GGA-PBEsol gives MnP-type NiSi (Pnma) (-1.2% biaxial strain in the (001) plane) a longest distance from Ni to its first shell of neighbours of 2.681 Å and a strain normal to the (001) plane of 1.305 %.
GGA-PBEsol predicts that Ni₃AgAl₄ (#65) (ε_biax = -1.5% in the (001) plane) has a longest distance from Ni to its first shell of neighbours of 3.033 Å and a strain normal to the (001) plane of 2.162 %.
GGA-PBEsol predicts that PtNi₃GeSi₃ (#6) (ε_biax = +1% in the (001) plane) has a longest distance from Ni to its first shell of neighbours of 2.808 Å and a strain normal to the (001) plane of -1.006 %.
GGA-PBE gives FePtPdNi (#47) (P = 8 GPa) a longest distance from Ni to its first shell of neighbours of 2.694 Å and a change in volume of -3.705 %.
r²SCAN gives Ni₄B₃ (#62) (ε_biax = -1% in the (001) plane) a longest distance from Ni to its first shell of neighbours of 2.620 Å and a strain normal to the (001) plane of 0.973 %.
GGA-PBEsol gives Fe₂CoPdNi₄ (#47) a longest distance from Ni to its first shell of neighbours of 2.564 Å.
GGA-PBE gives Ni₂GeSi (#31) (uniaxially strained by -1.2% along [100]) a longest distance from Ni to its first shell of neighbours of 2.910 Å and a mean transverse strain of 0.519 %.
GGA-PBE predicts that Mn2Fe3Ni5 (P2/m) (-1.5% biaxial strain in the (001) plane) has a longest distance from Ni to its first shell of neighbours of 2.565 Å and a strain normal to the (001) plane of 1.224 %.
GGA-PBE gives Ni₂InSb (#51) a longest distance from Ni to its first shell of neighbours of 2.649 Å.
r²SCAN predicts that Co₃Ni₂Si₁₀ (#71) (ε_biax = +2% in the (001) plane) has a longest distance from Ni to its first shell of neighbours of 2.363 Å and a strain normal to the (001) plane of -1.543 %.
GGA-PBE predicts that PdRuNi₂Ge₂Si₂ (#6) (P = 10 GPa) has a longest distance from Ni to its first shell of neighbours of 2.458 Å and a change in volume of -5.465 %.
GGA-PBEsol gives Fe₃PtNi₈ (#47) (ε_biax = -3% in the (100) plane) a longest distance from Ni to its first shell of neighbours of 2.591 Å and a strain normal to the (100) plane of 3.379 %.
GGA-PBEsol gives Fe4Co3Ni (Pmm2) (-2% biaxial strain in the (010) plane) (remark: doubtful) a longest distance from Ni to its first shell of neighbours of 2.462 Å and a strain normal to the (010) plane of -2.991 %.
GGA-PBE predicts that Ni₅S₈ (#12) (ε_biax = +1% in the (001) plane) has a longest distance from Ni to its first shell of neighbours of 2.679 Å and a strain normal to the (001) plane of -0.645 %.
GGA-PBE gives FeNiB₂ (#26) (uniaxially strained by -0.75% along [100]) a longest distance from Ni to its first shell of neighbours of 2.169 Å and a mean transverse strain of 0.261 %.
LDA predicts that TaMoCo₄Ni₂ (#38) (ε_biax = -0.8% in the (010) plane) has a longest distance from Ni to its first shell of neighbours of 2.600 Å and a strain normal to the (010) plane of 0.685 %.
r²SCAN gives RuNiSi₂ (#4) (uniaxially strained by -1% along [010]) a longest distance from Ni to its first shell of neighbours of 2.891 Å and a mean transverse strain of 0.352 %.
GGA-PBE predicts that PdNi3Ge4 (Pm) (-1.6% uniaxial strain along [100]) has a longest distance from Ni to its first shell of neighbours of 2.909 Å and a mean transverse strain of 0.595 %.
GGA-PBEsol predicts that Fe₂Ni₂O (#65) (uniaxially strained by +0.75% along [001]) has a longest distance from Ni to its first shell of neighbours of 1.913 Å and a mean transverse strain of -0.221 %.
GGA-PBE gives NiCu (#65) (P = 6 GPa) a longest distance from Ni to its first shell of neighbours of 2.913 Å and a change in volume of -3.209 %.
GGA-PBEsol predicts that CoPdNi₂ (#25) (ε_biax = -1.2% in the (010) plane) has a longest distance from Ni to its first shell of neighbours of 2.607 Å and a strain normal to the (010) plane of 0.956 %.
GGA-PBEsol gives Co₂Ni₅ (#71) (uniaxially strained by +2% along [100]) a longest distance from Ni to its first shell of neighbours of 2.490 Å and a mean transverse strain of -0.585 %.
GGA-PBEsol gives FeCoNi2 (Pmmm) (-3% biaxial strain in the (001) plane) a longest distance from Ni to its first shell of neighbours of 2.537 Å and a strain normal to the (001) plane of 2.134 %.
GGA-PBEsol gives NiPdGeSi (#6) (ε_biax = +2% in the (100) plane) a longest distance from Ni to its first shell of neighbours of 2.897 Å and a strain normal to the (100) plane of -1.802 %.